r²SCAN+rVV10 predicts that polar orthorhombic (Pca21) ZrO₂ with Ga on 6.25% of the cation sites and compensating vacancies on 1.56% of the O sites (unstressed, disorder represented by a single Zr₃₀Ga₂O₆₃ quasirandom cell) has a mean Z* of Ga of 3.50 e, a mean Z* of Zr of 5.34 e and a mean Z* of O of -2.65 e. LAK on r²SCAN geometries predicts that an O atom (bonded to 4 In; 3.90 Å from the defect) at an O vacancy (charge +2; the missing O was bonded to 2 In and 2 Zn; nearest metals Zn at 2.1 Å, In at 2.4 Å, In at 2.5 Å, Zn at 2.5 Å and In at 3.2 Å) in amorphous 3:1:2 indium-gallium-zinc oxide (remark: such values missed their lab check; a learned potential made the glass) has a C_Q(¹⁷O) of -3.01 MHz. rev-vdW-DF2 gives cyclo[CH2CH2CH2CH2CH] adsorbed on Al-terminated γ-TiAl(110) (remark: this method missed its lab check) a reaction energy of formation from gaseous CH₄ and gaseous H₂ of 3.84 eV. PBEsol ΔSCF on r²SCAN+rVV10 geometries predicts that amorphous InGaZnO₄ bearing 6.9 OH groups per square nanometer (remark: its lab check passed, but had no case like this; one small patch, and a learned potential made the glass; the surface is metastable, as it has a lower form) has an O 1s binding energy (interior line, about 5 Å deep, referenced to the vacuum level, calibrated to one measured line) of 534.64 eV. ωB97M-V//ωB97X-D3(BJ) gives the reaction PH(SiH₃)(g) + e⁻ → PH(g) + SiH₃⁺(g) + 2e⁻ (remark: not checked against measurements) a thermochemical threshold E_th(0 K) of 10.86 eV. r2SCAN gives an O atom (bonded to 4 In; 2.41 Å from the defect) at an O vacancy (charge +2; the missing O was bonded to 3 In and 1 Zn; nearest metals In at 2.2 Å, In at 2.2 Å, In at 2.4 Å, Zn at 2.9 Å and In at 3.6 Å) in amorphous In-Ga-Zn oxide (In:Ga:Zn = 2:1:1) (remark: not checked against measurements; a learned potential made the glass; includes a lasting rearrangement of the glass; without the cell's charged background, about 0.2 eV higher per unit of positive charge; with the core hole its sign may differ) an O 1s XPS binding energy shift (initial-state approximation) referenced to the mean of all O sites in the defect-free film of 0.67 eV and an initial-state O 1s core-level binding energy shift relative to the same atom in the defect-free structure of 0.80 eV. rev-vdW-DF2//r²SCAN+rVV10 predicts that the reaction [C2H5O]* + HfCl4 → Cl* + [C2H5O]HfCl3 at a full inhibitor layer of ethanol (bound by EtOH → C2H5O* + ½ H2; 6.7 per nm²), less one molecule per cell, on bare W(110) (1.48 nm² cell) (remark: not checked against measurements; the reference layer relaxed to a lower form; the separated products may be too high) has a reaction energy between isolated reactants and isolated products of -0.42 eV. HISS predicts that near-interface trivalent silicon (two N back bonds, one O back bond), Si₂N₂O on Si(001) (3.4 Å into the amorphous Si2N2O from interface 2, total charge 0, reaction: Si-H + HF → Si-F + H2) (remark: one path at one site in one model; not checked against measurements) has a reverse barrier of 2.45 eV. r²SCAN+rVV10//rev-vdW-DF2 gives CH3CH adsorbed on Al-terminated θ-CuAl2(001) (remark: the same calculation in rev-vdW-DF2 missed its lab check) a reaction energy of formation from gaseous CH₄ and gaseous H₂ of 1.06 eV. rev-vdW-DF2 gives the band of the Si-H stretch of SiH2 bonded to I and O (2 modes per cell) at the reacting site after the step O-H* + SiH2I2 → O-SiH2I* + HI on amorphous SiO2 with 4.1 OH per nm² (1.5 nm² cell) (remark: not checked against measurements; one small patch, and a learned potential made the glass; the product may have lower forms) an integrated IR absorption intensity per cell, polarised along the surface normal of 39 km/mol. ωB97M-V without VV10//ωB97X-D3(BJ) gives gaseous HfCpH (name: (cyclopentadienyl)hydridohafnium) (remark: a ground state's spin is unsure; spin-contaminated; a structure keeps a stray imaginary mode) a molecular dipole moment of 2.55 D. DD-PBE0 predicts that a single Cl-for-O substitution in an amorphous oxide with cation composition In:Ga:Zn = 2:2:1 (n-type limit (E_F at the CBM), references ½Cl₂ and ½O₂) (remark: a learned potential made the glass; not checked against measurements; some of its traps are shallow in r2SCAN, and may ionise in a larger cell) has a root-mean-square deviation of the formation energy from its site average, charge -1 of 0.66 eV.